DFT results

We ran BLYP on a neutral La vacancy in RbK2LaBr6 (R3) (40-atom cell, from the pure elements) (remark: doubtful: it includes the strain energy of another functional's geometry) and found that its formation enthalpy is 10.73 eV.
When monoclinic ordered AlAs0.3P0.5Sb0.2 (Pm) is calculated with r2SCAN-L (remark: doubtful: it includes the strain energy of another functional's geometry), the ΔH_mix relative to Al5As4Sb (R-3m) and Al5P4Sb (R-3m) is 8.494 meV per atom.
We ran HSE06 hybrid DFT on LaPd4P2 (P42/mnm) and found that its density of electronic states g(E) within roughly 0.4 eV on either side of the Fermi level is 0.413 states/eV per atom.
When Ga4SeS3 (C2/m) is calculated with r2SCAN+D3(BJ), the orientationally averaged effective hole mass (harmonic average) is 0.428 mₑ.
We ran DFT-LDA on a (001)-oriented tetragonal HfMgSb surface (P4/nmm) (22.0 Å film) (remark: doubtful: it includes the strain energy of another functional's geometry) and found that its γ_surf is 0.71 J m-2.
We ran SevenNet-l3i5 (machine-learned potential) on a Zr_Ti center in orthorhombic SiTi (Cmmm) (1 in 16) and found that its ΔE_sub is 0.13 eV.
When a (110)-oriented tetragonal Co2YZr surface (P4/mmm) (4.5 Å film) is calculated with HSE06 hybrid DFT (remark: doubtful: it includes the strain energy of another functional's geometry), the γ_surf is 1.73 J m-2.
We ran HSEsol on the (010) surface of In2Ga2As3Sb (Cm) (4.2 Å film) and found that its calculated smallest valence-to-conduction band gap at the same k-point is 2.216 eV.
When tetragonal MnMoV6 (P4/mmm) is calculated with r2SCAN meta-GGA, the unit-cell parameter a is 4.186 Å, the c-axis lattice parameter is 5.967 Å, the D_calc is 7.251 g cm⁻³, the average nearest-neighbor distance is 2.555 Å and the average distance from Mo to its 8 nearest neighbors is 2.602 Å.
We ran HSE03 on a Ga_Sc^0 center (14-fold site) in rhombohedral GaRh4Sc3 (R-3m) (32-atom cell) and found that its density of electronic states g(E) within roughly 0.4 eV on either side of the Fermi level is 0.268 states/eV per atom.
We ran GGA-PBEsol on a Zn_Cu center in monoclinic AsCuKNa (P21/m) (1 in 8) and found that its ΔE_sub is 0.39 eV.
We ran PBE0 on tetragonal Br5Cs2In (I4mm) and found that its average volume per atom is 43.4 A^3/atom.